Simulation summary

PBE+D3(BJ) predicts that monoclinic PbSnCs₂Cl₃Br₃ (Pm, monoclinic) (pressurized to 4.5 GPa) has an orientationally averaged effective hole mass (harmonic average) of 0.262 m0.
PBEsol predicts that HfZr2TiSe8 (R3m) (at 6 GPa) has a lattice parameter a of 4.834 angstrom, a unit-cell parameter c of 34.43 angstrom, a mass density of 7.441 g/cm^3, a mean nearest-neighbour (NN) spacing of 2.600 angstrom, a shortest Se–neighbor distance in the first coordination shell of 2.488 angstrom and a longest Se bond length in the first coordination shell of 2.855 angstrom.
GFN1-xTB (tight binding) predicts that GaIn5N6 (P3m1) (-1.5% biaxial strain in the (11-20) plane) has a volume per atom of 16.3 Å³ per atom.
MACE-MPA-0 (machine-learned potential) gives cubic TiSr₂GeO₆ (Fm3̄m, cubic) a min. optical phonon freq. at Γ (imag. as negative) of 32.46 cm^-1.